Computed values

With r2SCAN ΔSCF on r2SCAN+rVV10 geometries, we obtain for a surface Ir atom (bonded to 9 Ir, and to Cl of the adsorbate; 1.2 Å below the adsorbate-free surface's top heavy atom; one of 2 alike) beside intact adsorbed MoO2Cl2 on Ir(111)-(2×2)-O (θ = 1/4, fcc sites) (coverage 0.98 per nm²) (remark: its lab check passed, but had no case like this; a bond of the surface opens) an Ir 4f7/2 binding energy (referenced to the Fermi level, calibrated to one measured line) of 60.45 eV, a ΔEB(Ir 4f7/2) relative to the substrate line of -0.35 eV, an initial-state Ir 4f7/2 chemical shift referenced to the substrate signal of -0.39 eV and a final-state contribution to the Ir 4f7/2 core-level shift relative to the substrate peak of 0.04 eV.